Computed values

Formula & System & Method & Remark & Result \\
\hline
bare GaN(10-10) & Si atom (bonded to 2 H and 2 I) of intact adsorbed SiH2I2, coverage 1.01 per nm² & PBEsol ΔSCF on r2SCAN+rVV10 geometries & its lab check passed, but had no case like this; at best metastable, as a reacted form is lower; less sure, as electrons probably drifted into a level that the hole pulls down & core-level Si 2p3/2 binding energy (from the vacuum level of the adsorbate-free surface, calibrated to one measured line) 107.38 eV \\
Ir(111)-(2×2) with 0.25 ML of O in fcc sites & Si atom (in C4H12N2Si; bonded to 2 N, and to O and Ir of the surface) of reacted SiH2(NMe2)2 (split into C4H12N2Si (on Ir and O), H (on O) and H (on Ir)), at a coverage of 0.98/nm² & PBEsol ΔSCF on r2SCAN+rVV10 geometries & its lab check passed, but had no case like this; other products may be lower & core-level Si 2p3/2 binding energy (from the Fermi level, calibrated to one measured line) 100.79 eV \\
adsorbate-free hexagonal La$_2$O$_3$(0001) & Si atom (bonded to 2 C and 2 N, and to O of the surface) of intact adsorbed SiMe2(NMe2)2, at a coverage of 0.83/nm² & PBEsol ΔSCF on r2SCAN+rVV10 geometries & its lab check passed, but had no case like this; a little less sure, as it converged slowly & core-level Si 2p3/2 binding energy (from the vacuum level of the adsorbate-free surface, calibrated to one measured line) 104.95 eV \\
fully H-covered Si(110) (one terminal H per top Si) & surface Si atom (bonded to 3 Si, and to Cl of the adsorbate; 2.1 Å below the adsorbate-free surface's top heavy atom) beside reacted ClF3 (split into Cl (on Si) and 3 × F (on Si)), at a coverage of 0.80/nm² & PBEsol ΔSCF on r2SCAN+rVV10 geometries & other products may be lower & core-level Si 2p3/2 binding energy (from the vacuum level of the adsorbate-free surface, calibrated to one measured line) 104.77 eV; core-level Si 2p3/2 binding-energy shift (relative to the substrate's own line) 0.74 eV \\
clean (10-10) surface of β-Si$_3$N$_4$ & surface Si atom (bonded to 3 N; 0.1 Å below the adsorbate-free surface's top heavy atom; one of 2 alike) beside reacted WF6 (split into F4W (on N) and 2 × F (on Si)), at a coverage of 0.76/nm² & HSE06 ΔSCF on r2SCAN+rVV10 geometries & its lab check passed, but had no case like this; other products may be lower & core-level Si 2p3/2 binding energy (from the vacuum level of the adsorbate-free surface, calibrated to one measured line) 108.64 eV; core-level Si 2p3/2 binding-energy shift (relative to the substrate's own line) 1.20 eV \\
pristine TiN(100) & Si atom (bonded to 3 H and Cl, and to N of the surface) of intact adsorbed SiH3Cl, at a coverage of 0.86/nm² & RPBE ΔSCF on r2SCAN+rVV10 geometries & its lab check passed, but had no case like this; at best metastable, as a reacted form is lower & core-level Si 2p3/2 binding energy (from the Fermi level, calibrated to one measured line) 101.93 eV \\
uncovered (100) face of copper & Si atom (in H8NSi3; bonded to 3 H and N) of reacted trisilylamine (split into H8NSi3 (on Cu) and H (on Cu)), at a coverage of 0.99/nm² & RPBE ΔSCF on r2SCAN+rVV10 geometries & its lab check passed, but had no case like this; other products may be lower & core-level Si 2p3/2 binding energy (from the Fermi level, calibrated to one measured line) 101.06 eV \\
clean CoSi$_2$(111) surface with Si–Co–Si trilayer termination & surface Si atom (bonded to 3 Co and 3 Si, and to C of the adsorbate; level with the adsorbate-free surface's top heavy atom; one of 2 alike) beside reacted InMe3 (split into CH3In (on Co and Si), CH3 (on Co and Si) and CH3 (on Si)), at a coverage of 0.91/nm² & RPBE ΔSCF on r2SCAN+rVV10 geometries & its lab check passed, but had no case like this; other products may be lower & core-level Si 2p3/2 binding energy (from the Fermi level, calibrated to one measured line) 99.18 eV; core-level Si 2p3/2 binding-energy shift (relative to the substrate's own line) -0.32 eV \\
clean, distorted cubic TaN(100) surface & Si atom (bonded to 3 H and N, and to N of the surface) of intact adsorbed trisilylamine, at a coverage of 0.65/nm² & RPBE ΔSCF on r2SCAN+rVV10 geometries & its lab check passed, but had no case like this; the thin slab distorts; the surface is metastable, as it has a lower form; the slab is probably too thin, so it may be 0.4 eV off; at best metastable, as a reacted form is lower; a bond of the surface opens & core-level Si 2p3/2 binding energy (from the Fermi level, calibrated to one measured line) 101.84 eV \\
F-terminated amorphous SiO$_2$ (4.1 F nm⁻²) & surface Si atom (bonded to F and 3 O, and to N of the adsorbate; 1.4 Å below the adsorbate-free surface's top heavy atom) beside intact adsorbed NH3, at a coverage of 0.69/nm² & HSE06 ΔSCF on r2SCAN+rVV10 geometries & its lab check passed, but had no case like this; one small patch, and a learned potential made the glass; the surface is metastable, as it has a lower form & core-level Si 2p3/2 binding energy (from the vacuum level of the adsorbate-free surface, calibrated to one measured line) 109.75 eV; core-level Si 2p3/2 binding-energy shift (relative to the substrate's own line) 0.18 eV \\
bare NiSi(010), in the setting Pnma, whose b is the shortest axis & surface Si atom (bonded to 4 Ni and Si, and to Zr of the adsorbate; 0.2 Å above the adsorbate-free surface's top heavy atom) beside intact adsorbed ZrCp(NMe2)3, coverage 0.44 per nm² & RPBE ΔSCF on r2SCAN+rVV10 geometries & its lab check passed, but had no case like this; the thin slab distorts; the surface is metastable, as it has a lower form; partly dissociated, with a bond stretched by over 18% & core-level Si 2p3/2 binding energy (from the Fermi level, calibrated to one measured line) 98.92 eV; core-level Si 2p3/2 binding-energy shift (relative to the substrate's own line) -0.76 eV \\
clean (001) face of TiSi$_2$ in the C54 structure & surface Si atom (bonded to 4 Ti and 2 Si, and to C of the adsorbate; level with the adsorbate-free surface's top heavy atom; one of 2 alike) beside reacted CF2 (split into CF (on Si and Ti) and F (on Ti)), at a coverage of 0.64/nm² & r2SCAN ΔSCF on r2SCAN+rVV10 geometries & its lab check passed, but had no case like this; the thin slab distorts; the surface is metastable, as it has a lower form; other products may be lower & core-level Si 2p3/2 binding energy (from the Fermi level, calibrated to one measured line) 99.34 eV; core-level Si 2p3/2 binding-energy shift (relative to the substrate's own line) 0.37 eV; initial-state part of the Si 2p3/2 shift (relative to the substrate's own line) 0.30 eV; final-state (screening) part of the Si 2p3/2 shift (relative to the substrate's own line) 0.07 eV \\
clean (010) surface of β-Ga$_2$O$_3$ & Si atom (in C4H12N2Si; bonded to 2 N, and to 2 O of the surface) of reacted SiH(NMe2)3 (split into C4H12N2Si (on Ga and O), H (on Ga) and C2H6N (on Ga)), at a coverage of 0.73/nm² & r2SCAN ΔSCF on r2SCAN+rVV10 geometries & its lab check passed, but had no case like this; the surface is metastable, as it has a lower form; other products may be lower & core-level Si 2p3/2 binding energy (from the vacuum level of the adsorbate-free surface, calibrated to one measured line) 108.10 eV \\
bare Ge(100) slab with p(2×2) dimer buckling & Si atom (in Cl3Si; bonded to 3 Cl, and to Ge of the surface) of the adsorbed product of the step SiCl3* → SiCl2* + Cl* (earlier: Si2Cl6 dissociates at its bond to SiCl3; SiCl3 = trichlorosilyl), at a coverage of 0.78/nm² & r2SCAN ΔSCF on r2SCAN+rVV10 geometries & its lab check passed, but had no case like this; the product may have lower forms & core-level Si 2p3/2 binding energy (from the vacuum level of the adsorbate-free surface, calibrated to one measured line) 107.04 eV \\
amorphous InGaZnO4 with 6.9 OH per nm² & Si atom (in C8H23N2Si; bonded to 2 H and 2 N, and to O of the surface) of reacted SiH2(NEt2)2 (turned into C8H23N2Si (with H from the slab, on Ga and O)), coverage 0.43 per nm² & HSE06 ΔSCF on r2SCAN+rVV10 geometries & its lab check passed, but had no case like this; one small patch, and a learned potential made the glass; the surface is metastable, as it has a lower form; other products may be lower & core-level Si 2p3/2 binding energy (from the vacuum level of the adsorbate-free surface, calibrated to one measured line) 106.20 eV \\
bare Si0.5Ge0.5(100), with buckled dimers (p(2×2)) & surface Si atom (bonded to 3 Ge, and to C of the adsorbate; 0.4 Å below the adsorbate-free surface's top heavy atom) beside reacted InMe3 (split into CH3In (on Ge and Si), CH3 (on Ge) and CH3 (on Si)), coverage 0.82 per nm² & PBEsol ΔSCF on r2SCAN+rVV10 geometries & its lab check passed, but had no case like this; one random arrangement of the alloy; other products may be lower & core-level Si 2p3/2 binding energy (from the vacuum level of the adsorbate-free surface, calibrated to one measured line) 104.39 eV; core-level Si 2p3/2 binding-energy shift (relative to the substrate's own line) 0.10 eV \\